DFT results

crystal & case & theory & remark & result \\
\hline
gas-phase reaction PH2(NHtBu) → PH2 + NHtBu & - & r²SCAN-D4//PBE0-D3(BJ) & not checked against measurements & bond dissociation enthalpy (BDE) at 298 K 274.1 kJ mol⁻¹ \\
the gas-phase reaction GeMe3(acac) → GeMe3 + acac & acac: acetylacetonato & CCSD(T)//PBE0-D3(BJ) & not checked against measurements & bond dissociation enthalpy (BDE) at 298 K 329.2 kJ mol⁻¹ \\
the gas-phase reaction ReO3(OiPr) → ReO3 + OiPr & - & PBE0-D3(BJ) & not checked against measurements & bond dissociation enthalpy (BDE) at 298 K 406.2 kJ mol⁻¹; reaction entropy at 298 K and 1 bar 182 J/(mol K) \\
gas-phase reaction SbBr2 → SbBr + Br & - & PBE0-D3(BJ) & - & bond dissociation enthalpy (BDE) at 298 K 265.5 kJ mol⁻¹; reaction entropy at 298 K and 1 bar 105 J/(mol K) \\
gas-phase reaction La(OSiMe3)3 → La(OSiMe3)2 + OSiMe3 & - & ωB97M(2)//PBE0-D3(BJ) & not checked against measurements & bond dissociation enthalpy (BDE) at 298 K 525.4 kJ mol⁻¹ \\
gas-phase reaction In(iPr-amd) → In + iPr-amd & iPr-amd: N,N'-diisopropylacetamidinato & CCSD(T)//PBE0-D3(BJ) & not checked against measurements; spin-orbit coupling is treated only roughly & bond dissociation enthalpy (BDE) at 298 K 321.3 kJ mol⁻¹ \\
the gas-phase reaction Zr(OMe)4(SMe2) → Zr(OMe)4 + Me2S & - & CCSD(T)//PBE0-D3(BJ) & not checked against measurements & bond dissociation enthalpy (BDE) at 298 K 40.3 kJ mol⁻¹ \\
gas-phase reaction BF3(NH2Me) → BF3 + MeNH2 & - & r²SCAN-D4//PBE0-D3(BJ) & this method missed its lab check & bond dissociation enthalpy (BDE) at 298 K 109.9 kJ mol⁻¹ \\
gas-phase reaction ZnPh2 → ZnPh + Ph & - & r²SCAN-D4//PBE0-D3(BJ) & not checked against measurements & bond dissociation enthalpy (BDE) at 298 K 322.4 kJ mol⁻¹ \\
the gas-phase reaction Ga(CF3)Cl2 → Ga(CF3)Cl + Cl & - & r²SCAN-D4//PBE0-D3(BJ) & not checked against measurements & bond dissociation enthalpy (BDE) at 298 K 404.3 kJ mol⁻¹ \\
gas-phase reaction SiF3(NHiPr) → SiF3 + NHiPr & - & CCSD(T)//PBE0-D3(BJ) & not checked against measurements & bond dissociation enthalpy (BDE) at 298 K 476.6 kJ mol⁻¹ \\
gas-phase reaction Zn(iPr)Cl → ZnCl + iPr & - & r²SCAN-D4//PBE0-D3(BJ) & the same calculation in ωB97M-V missed its lab check & bond dissociation enthalpy (BDE) at 298 K 245.7 kJ mol⁻¹ \\
the gas-phase reaction TiF4(OH2) → TiF4 + H2O & - & ωB97M(2)//PBE0-D3(BJ) & not checked against measurements & bond dissociation enthalpy (BDE) at 298 K 46.9 kJ mol⁻¹ \\
gas-phase reaction AlCl3(AsH3) → AlCl3 + AsH3 & - & CCSD(T)//PBE0-D3(BJ) & - & bond dissociation enthalpy (BDE) at 298 K 58.1 kJ mol⁻¹ \\
gas-phase reaction HfF3 → HfF2 + F & - & r²SCAN-D4//PBE0-D3(BJ) & not checked against measurements & bond dissociation enthalpy (BDE) at 298 K 673.1 kJ mol⁻¹ \\
gas-phase reaction Mn(thd)2 → Mn(thd) + thd & thd: 2,2,6,6-tetramethyl-3,5-heptanedionato & PBE0-D3(BJ) & not checked against measurements & bond dissociation enthalpy (BDE) at 298 K 441.1 kJ mol⁻¹; reaction entropy at 298 K and 1 bar 225 J/(mol K) \\
gas-phase reaction Hf(NMe2)4(OH2) → Hf(NMe2)4 + H2O & - & r²SCAN-D4//PBE0-D3(BJ) & not checked against measurements; a species has a lower, rearranged form & bond dissociation enthalpy (BDE) at 298 K 31.2 kJ mol⁻¹ \\
gas-phase reaction InCl3(PH3) → InCl3 + PH3 & - & r²SCAN-D4//PBE0-D3(BJ) & this method missed its lab check & bond dissociation enthalpy (BDE) at 298 K 69.5 kJ mol⁻¹ \\
gas-phase reaction AlCl2(OSiMe3) → AlCl2 + OSiMe3 & - & r²SCAN-D4//PBE0-D3(BJ) & not checked against measurements & bond dissociation enthalpy (BDE) at 298 K 525.3 kJ mol⁻¹ \\
gas-phase reaction GaHEt2 → GaHEt + Et & - & ωB97M(2)//PBE0-D3(BJ) & not checked against measurements & bond dissociation enthalpy (BDE) at 298 K 299.5 kJ mol⁻¹ \\
gas-phase reaction Fe(CO)4(thf) → Fe(CO)3(thf) + CO & thf: tetrahydrofuran & r²SCAN-D4//PBE0-D3(BJ) & this method missed its lab check; a ground state's spin is unsure & bond dissociation enthalpy (BDE) at 298 K 137.4 kJ mol⁻¹ \\
the gas-phase reaction Hf(OMe)4(NHMe2) → Hf(OMe)4 + HNMe2 & - & ωB97M-V//PBE0-D3(BJ) & not checked against measurements & bond dissociation enthalpy (BDE) at 298 K 77.0 kJ mol⁻¹; Δ$_r$G (298 K, 1 bar) 30 kJ mol⁻¹; Δ$_r$G (500 K, 1 bar) -1 kJ mol⁻¹; Δ$_r$G (700 K, 1 bar) -32 kJ mol⁻¹ \\
the gas-phase reaction Ga(NH2)2(NMe2) → Ga(NH2)2 + NMe2 & - & PBE0-D3(BJ) & not checked against measurements & bond dissociation enthalpy (BDE) at 298 K 300.1 kJ mol⁻¹; reaction entropy at 298 K and 1 bar 180 J/(mol K) \\
gas-phase reaction Si(NMe2)3(OSiH3) → Si(NMe2)3 + OSiH3 & - & CCSD(T)//PBE0-D3(BJ) & not checked against measurements & bond dissociation enthalpy (BDE) at 298 K 590.8 kJ mol⁻¹ \\